[HISS] an O vacancy with added S near the interface of amorphous SiO2 on amorphous InGaZnO4, 0.3 Å into the amorphous SiO2 from interface 1 (remark: one site in one model; a nearby site is lower; a lower state of another sort isn't counted; the passivant doesn't stay bonded at the defect; includes a wider rearrangement of the stack; an unsure charge correction; its depth differs with its charge; not checked against measurements): dissociation energy for release of a free S atom, EF = E_VBM of a-InGaZnO₄ = 6.28 eV